DFT results

compound	case	method	remark	result
a-Ga-Zn-O (cation ratio Ga:Zn = 2:1)	O atom (bonded to 1 Ga and 2 Zn; 3.33 Å from the defect) at interstitial H (charge -1; as a hydroxyl; nearest metals Ga at 2.4 Å, Zn at 2.5 Å, Ga at 2.7 Å, Zn at 2.8 Å and Ga at 2.9 Å)	r²SCAN	not checked against measurements; a learned potential made the glass; metals trap two of the electrons; includes a lasting rearrangement of the glass; without the cell's charged background, about 0.2 eV higher per unit of positive charge; with the core hole its sign may differ	ΔE_B(O 1s, initial state) with respect to the pristine-film O average -0.56 eV; defect-induced initial-state shift in the O 1s binding energy of the same atom -0.45 eV
a-In-Ga-O (cation ratio In:Ga = 1:5)	O atom (bonded to 1 In and 2 Ga; 3.03 Å from the defect) at an O vacancy (charge 0; the missing O was bonded to 1 In and 2 Ga; nearest metals In at 1.4 Å, Ga at 1.5 Å, Ga at 2.5 Å, In at 3.4 Å and Ga at 3.6 Å)	r²SCAN	not checked against measurements; a learned potential made the glass; with the core hole its sign may differ	ΔE_B(O 1s, initial state) with respect to the pristine-film O average 0.13 eV; defect-induced initial-state shift in the O 1s binding energy of the same atom -0.09 eV
amorphous multicomponent oxide with In, Ga and Zn cations in a mole ratio of 2:1:3	O atom (bonded to 2 In and 1 Zn; 3.47 Å from the defect) at an O vacancy holding one H (charge -1; as H on metal; the missing O was bonded to 3 In; nearest metals In at 2.1 Å, In at 2.6 Å, In at 2.6 Å, Ga at 2.6 Å and Ga at 3.1 Å)	r²SCAN	not checked against measurements; a learned potential made the glass; the structure isn't a minimum in HSE06; it may ionize in a larger cell; metals trap two of the electrons, and in HSE06 such forms are almost never as stable as charge +1; without the cell's charged background, about 0.2 eV higher per unit of positive charge; with the core hole its sign may differ	ΔE_B(O 1s, initial state) with respect to the pristine-film O average -0.27 eV; defect-induced initial-state shift in the O 1s binding energy of the same atom 0.07 eV
amorphous multicomponent oxide with In, Ga and Zn cations in a mole ratio of 1:1:4	O atom (bonded to 1 In, 2 Ga and 1 Zn; 3.44 Å from the defect) at interstitial H (charge +1; as a hydroxyl; nearest metals Zn at 2.4 Å, Ga at 2.4 Å, Zn at 2.6 Å, In at 2.7 Å and Ga at 2.8 Å)	r²SCAN	not checked against measurements; a learned potential made the glass; includes a lasting rearrangement of the glass; without the cell's charged background, about 0.2 eV higher per unit of positive charge; with the core hole its sign may differ	ΔE_B(O 1s, initial state) with respect to the pristine-film O average -0.09 eV; defect-induced initial-state shift in the O 1s binding energy of the same atom 0.04 eV
a-Ga-Zn-O (cation ratio Ga:Zn = 1:1)	O atom (bonded to 2 Ga and 2 Zn; to 1 Ga and 2 Zn without the defect; 3.10 Å from the defect) at interstitial H (charge -1; as H on metal; nearest metals Zn at 1.7 Å, Zn at 1.7 Å, Ga at 3.1 Å, Ga at 3.2 Å and Ga at 3.4 Å)	r²SCAN	not checked against measurements; a learned potential made the glass; usually not the lowest form at this charge; without the cell's charged background, about 0.2 eV higher per unit of positive charge; with the core hole its sign may differ	ΔE_B(O 1s, initial state) with respect to the pristine-film O average -0.16 eV; defect-induced initial-state shift in the O 1s binding energy of the same atom -0.01 eV
amorphous multicomponent oxide with In, Ga and Zn cations in a mole ratio of 4:1:1	O atom (bonded to 2 In, 1 Ga and 1 Zn; 2.92 Å from the defect) at interstitial H (charge -1; as a hydroxyl; nearest metals Zn at 2.4 Å, In at 2.5 Å, Zn at 2.7 Å, In at 2.8 Å and In at 3.0 Å)	r²SCAN	not checked against measurements; a learned potential made the glass; it may ionize in a larger cell; metals trap two of the electrons, and in HSE06 such forms are almost never as stable as charge +1; without the cell's charged background, about 0.2 eV higher per unit of positive charge; with the core hole its sign may differ	ΔE_B(O 1s, initial state) with respect to the pristine-film O average 0.28 eV; defect-induced initial-state shift in the O 1s binding energy of the same atom -0.04 eV
amorphous multicomponent oxide with In, Ga and Zn cations in a mole ratio of 1:4:1	O atom (bonded to 1 In, 1 Ga and 1 Zn; 3.31 Å from the defect) at an O vacancy holding one H (charge +1; as H on metal; the missing O was bonded to 1 In, 1 Ga and 1 Zn; nearest metals Ga at 1.9 Å, In at 2.2 Å, Zn at 2.2 Å, Ga at 3.4 Å and Ga at 3.6 Å)	r²SCAN	not checked against measurements; a learned potential made the glass; without the cell's charged background, about 0.2 eV higher per unit of positive charge; with the core hole its sign may differ	ΔE_B(O 1s, initial state) with respect to the pristine-film O average 0.11 eV; defect-induced initial-state shift in the O 1s binding energy of the same atom 0.27 eV
amorphous multicomponent oxide with In, Ga and Zn cations in a mole ratio of 3:1:1	O atom (neighbours Zn at 1.96 Å (which has 4 O), Zn at 2.05 Å (4 O), In at 2.15 Å (6 O), In at 2.21 Å (6 O)), defect-free, quenched sample 5	r²SCAN	not checked against measurements; a learned potential made the glass	ΔE_B(O 1s, initial state) with respect to the pristine-film O average -0.39 eV
amorphous multicomponent oxide with In, Ga and Zn cations in a mole ratio of 1:3:6	O atom (bonded to 1 Ga and 3 Zn; 3.34 Å from the defect) at an O vacancy (charge 0; the missing O was bonded to 4 Zn; nearest metals Zn at 1.6 Å, Zn at 1.8 Å, Zn at 1.8 Å, Zn at 2.9 Å and Zn at 3.1 Å)	r²SCAN	not checked against measurements; a learned potential made the glass; with the core hole its sign may differ	ΔE_B(O 1s, initial state) with respect to the pristine-film O average 0.62 eV; defect-induced initial-state shift in the O 1s binding energy of the same atom -0.12 eV
a-In-Zn-O (cation ratio In:Zn = 2:1)	O atom (bonded to 2 In and 1 Zn; 3.02 Å from the defect) at an O vacancy holding one H (charge +1; as H on metal; the missing O was bonded to 3 In and 1 Zn; nearest metals In at 2.1 Å, In at 2.2 Å, In at 2.5 Å, Zn at 2.7 Å and In at 3.6 Å)	r²SCAN	not checked against measurements; a learned potential made the glass; includes a lasting rearrangement of the glass; without the cell's charged background, about 0.2 eV higher per unit of positive charge; with the core hole its sign may differ	ΔE_B(O 1s, initial state) with respect to the pristine-film O average -0.10 eV; defect-induced initial-state shift in the O 1s binding energy of the same atom -0.12 eV
amorphous In-Ga-Zn oxide (In:Ga:Zn = 10:1:1)	O atom (bonded to 2 In and 1 Zn; 3.71 Å from the defect) at an O vacancy (charge +2; the missing O was bonded to 4 In; nearest metals In at 2.0 Å, In at 2.2 Å, In at 2.3 Å, In at 2.3 Å and Ga at 3.4 Å)	r²SCAN	not checked against measurements; a learned potential made the glass; without the cell's charged background, about 0.2 eV higher per unit of positive charge; with the core hole its sign may differ	ΔE_B(O 1s, initial state) with respect to the pristine-film O average -0.30 eV; defect-induced initial-state shift in the O 1s binding energy of the same atom 0.12 eV
amorphous In-Zn oxide (In:Zn = 1:3)	O atom (bonded to 3 In and 1 Zn; 3.85 Å from the defect) at interstitial H (charge +1; as a hydroxyl; nearest metals Zn at 2.4 Å, In at 2.5 Å, Zn at 2.5 Å, In at 2.6 Å and Zn at 3.0 Å)	r²SCAN	not checked against measurements; a learned potential made the glass; without the cell's charged background, about 0.2 eV higher per unit of positive charge; with the core hole its sign may differ	ΔE_B(O 1s, initial state) with respect to the pristine-film O average 0.17 eV; defect-induced initial-state shift in the O 1s binding energy of the same atom 0.08 eV
amorphous multicomponent oxide with In, Ga and Zn cations in a mole ratio of 1:3:2	O atom (bonded to 1 In and 2 Ga; 2.75 Å from the defect) at an O vacancy (charge 0; the missing O was bonded to 2 Ga and 2 Zn; nearest metals Zn at 1.5 Å, Ga at 1.5 Å, Zn at 2.3 Å, Ga at 2.3 Å and Ga at 3.5 Å)	r²SCAN	not checked against measurements; a learned potential made the glass; with the core hole its sign may differ	ΔE_B(O 1s, initial state) with respect to the pristine-film O average -0.12 eV; defect-induced initial-state shift in the O 1s binding energy of the same atom -0.24 eV
amorphous In-Ga-Zn oxide (In:Ga:Zn = 2:1:2)	O atom (bonded to 4 Zn; to 3 Zn without the defect; 3.98 Å from the defect) at interstitial H (charge -1; as a hydroxyl; nearest metals Zn at 2.6 Å, In at 2.6 Å, In at 2.9 Å, In at 2.9 Å and In at 3.0 Å)	r²SCAN	not checked against measurements; a learned potential made the glass; it may ionize in a larger cell; metals trap two of the electrons, and in HSE06 such forms are almost never as stable as charge +1; without the cell's charged background, about 0.2 eV higher per unit of positive charge; with the core hole its sign may differ	ΔE_B(O 1s, initial state) with respect to the pristine-film O average -0.17 eV; defect-induced initial-state shift in the O 1s binding energy of the same atom 0.35 eV
a-Ga-Zn-O (cation ratio Ga:Zn = 1:5)	O atom (bonded to 1 Ga and 3 Zn; 2.73 Å from the defect) at an O vacancy (charge 0; the missing O was bonded to 1 Ga and 2 Zn; nearest metals Zn at 1.6 Å, Zn at 1.6 Å, Ga at 2.4 Å, Zn at 2.7 Å and Zn at 2.8 Å)	r²SCAN	not checked against measurements; a learned potential made the glass; with the core hole its sign may differ	ΔE_B(O 1s, initial state) with respect to the pristine-film O average 0.07 eV; defect-induced initial-state shift in the O 1s binding energy of the same atom 0.24 eV
amorphous multicomponent oxide with In, Ga and Zn cations in a mole ratio of 1:1:2	O atom (bonded to 1 Ga and 3 Zn; 3.50 Å from the defect) at an O vacancy holding one H (charge +1; as H on metal; the missing O was bonded to 2 Ga and 1 Zn; nearest metals Ga at 1.7 Å, Zn at 2.1 Å, Ga at 2.4 Å, Zn at 3.5 Å and Zn at 3.6 Å)	r²SCAN	not checked against measurements; a learned potential made the glass; without the cell's charged background, about 0.2 eV higher per unit of positive charge; with the core hole its sign may differ	ΔE_B(O 1s, initial state) with respect to the pristine-film O average 0.75 eV; defect-induced initial-state shift in the O 1s binding energy of the same atom 0.47 eV
a-In-Ga-O (cation ratio In:Ga = 2:1)	O atom (bonded to 2 In and 1 Ga; 2.89 Å from the defect) at an O vacancy (charge +2; the missing O was bonded to 3 In and 1 Ga; nearest metals Ga at 1.8 Å, In at 2.1 Å, In at 2.1 Å, In at 2.6 Å and Ga at 3.8 Å)	r²SCAN	not checked against measurements; a learned potential made the glass; includes a lasting rearrangement of the glass; without the cell's charged background, about 0.2 eV higher per unit of positive charge; with the core hole its sign may differ	ΔE_B(O 1s, initial state) with respect to the pristine-film O average -0.86 eV; defect-induced initial-state shift in the O 1s binding energy of the same atom -0.31 eV
a-In-Ga-O (cation ratio In:Ga = 1:2)	O atom (bonded to 2 In and 1 Ga; 3.34 Å from the defect) at interstitial H (charge +1; as a hydroxyl; nearest metals In at 2.5 Å, In at 2.5 Å, In at 2.7 Å, Ga at 2.7 Å and Ga at 2.7 Å)	r²SCAN	not checked against measurements; a learned potential made the glass; without the cell's charged background, about 0.2 eV higher per unit of positive charge; with the core hole its sign may differ	ΔE_B(O 1s, initial state) with respect to the pristine-film O average -0.74 eV; defect-induced initial-state shift in the O 1s binding energy of the same atom 0.06 eV
a-Ga-Zn-O (cation ratio Ga:Zn = 5:1)	O atom (bonded to 3 Ga; 3.75 Å from the defect) at an O vacancy holding one H (charge -1; as H on metal; the missing O was bonded to 2 Ga and 1 Zn; nearest metals Ga at 1.4 Å, Ga at 1.8 Å, Zn at 2.8 Å, Ga at 3.2 Å and Ga at 3.3 Å)	r²SCAN	not checked against measurements; a learned potential made the glass; metals trap two of the electrons; without the cell's charged background, about 0.2 eV higher per unit of positive charge; with the core hole its sign may differ	ΔE_B(O 1s, initial state) with respect to the pristine-film O average 0.31 eV; defect-induced initial-state shift in the O 1s binding energy of the same atom -0.13 eV
amorphous InGaZnO4 of low density (5.53 g/cm³)	O atom (bonded to 1 In, 1 Ga and 1 Zn; 3.03 Å from the defect) at two interstitial H from a split H2 (charge 0; as one H on metal and a hydroxyl; the metals nearest to either H are Zn at 1.7 Å, Zn at 1.7 Å, Zn at 2.3 Å, Ga at 2.4 Å and Ga at 2.6 Å)	r²SCAN	not checked against measurements; a learned potential made the glass; with the core hole its sign may differ	ΔE_B(O 1s, initial state) with respect to the pristine-film O average -0.78 eV; defect-induced initial-state shift in the O 1s binding energy of the same atom -0.31 eV
a-Ga-Zn-O (cation ratio Ga:Zn = 1:2)	O atom (bonded to 4 Zn; 2.72 Å from the defect) at an O vacancy holding one H (charge +1; as H on metal; the missing O was bonded to 4 Zn; nearest metals Zn at 1.7 Å, Zn at 1.9 Å, Zn at 2.1 Å, Zn at 2.4 Å and Zn at 3.4 Å)	r²SCAN	not checked against measurements; a learned potential made the glass; without the cell's charged background, about 0.2 eV higher per unit of positive charge; with the core hole its sign may differ	ΔE_B(O 1s, initial state) with respect to the pristine-film O average 0.52 eV; defect-induced initial-state shift in the O 1s binding energy of the same atom 0.27 eV
amorphous multicomponent oxide with In, Ga and Zn cations in a mole ratio of 3:2:1	O atom (bonded to 2 In, 1 Ga and 1 Zn; 3.32 Å from the defect) at an O vacancy (charge +2; the missing O was bonded to 1 In, 2 Ga and 1 Zn; nearest metals In at 2.3 Å, Ga at 2.3 Å, Ga at 2.4 Å, Zn at 2.9 Å and Ga at 3.0 Å)	r²SCAN	not checked against measurements; a learned potential made the glass; without the cell's charged background, about 0.2 eV higher per unit of positive charge; with the core hole its sign may differ	ΔE_B(O 1s, initial state) with respect to the pristine-film O average 0.05 eV; defect-induced initial-state shift in the O 1s binding energy of the same atom -0.36 eV
a-In-Zn-O (cation ratio In:Zn = 1:1)	O atom (bonded to 3 In; 3.87 Å from the defect) at an O vacancy holding two H (charge +2; as one H on metal and a hydroxyl; the missing O was bonded to 2 In and 2 Zn; nearest metals Zn at 1.9 Å, In at 2.1 Å, Zn at 2.6 Å, In at 3.0 Å and In at 3.6 Å)	r²SCAN	not checked against measurements; a learned potential made the glass; without the cell's charged background, about 0.2 eV higher per unit of positive charge; with the core hole its sign may differ	ΔE_B(O 1s, initial state) with respect to the pristine-film O average 0.18 eV; defect-induced initial-state shift in the O 1s binding energy of the same atom -0.02 eV
amorphous In-Ga-Zn oxide (In:Ga:Zn = 5:1:6)	O atom (bonded to 2 In and 2 Zn; 3.89 Å from the defect) at an O vacancy holding one H (charge +1; as H on metal; the missing O was bonded to 3 In; nearest metals In at 2.1 Å, In at 2.3 Å, In at 2.5 Å, Zn at 3.4 Å and In at 3.5 Å)	r²SCAN	not checked against measurements; a learned potential made the glass; without the cell's charged background, about 0.2 eV higher per unit of positive charge; with the core hole its sign may differ	ΔE_B(O 1s, initial state) with respect to the pristine-film O average -0.25 eV; defect-induced initial-state shift in the O 1s binding energy of the same atom 0.03 eV
a-In-Zn-O (cation ratio In:Zn = 1:5)	O atom (bonded to 4 Zn; 3.64 Å from the defect) at an O vacancy holding two H (charge 0; as two H on metals; the missing O was bonded to 4 Zn; nearest metals Zn at 1.9 Å, Zn at 1.9 Å, Zn at 2.3 Å, Zn at 2.4 Å and Zn at 3.1 Å)	r²SCAN	not checked against measurements; a learned potential made the glass; with the core hole its sign may differ	ΔE_B(O 1s, initial state) with respect to the pristine-film O average -0.07 eV; defect-induced initial-state shift in the O 1s binding energy of the same atom -0.04 eV
amorphous Ga2O3 (a-Ga2O3)	O atom (bonded to 4 Ga; 2.57 Å from the defect) at interstitial H (charge -1; as H on metal; nearest metals Ga at 1.6 Å, Ga at 2.8 Å, Ga at 2.9 Å, Ga at 3.0 Å and Ga at 3.2 Å)	r²SCAN	not checked against measurements; a learned potential made the glass; usually not the lowest form at this charge; without the cell's charged background, about 0.2 eV higher per unit of positive charge; with the core hole its sign may differ	ΔE_B(O 1s, initial state) with respect to the pristine-film O average 0.23 eV; defect-induced initial-state shift in the O 1s binding energy of the same atom -0.38 eV